| Formula | System | Theory | Change in perpendicular dipole moment per cell from the starting surface to the end of the step (positive towards the vacuum, any evolved gas removed) [e Å] |
|---|---|---|---|
| Ge(111), with one H on each top Ge atom | etch step (*Ge)3GeH + Br(g) → (*Ge)3Ge• + HBr(g) (Br• taking H), 1.25 nm² cell | r2SCAN+rVV10 | -0.03 |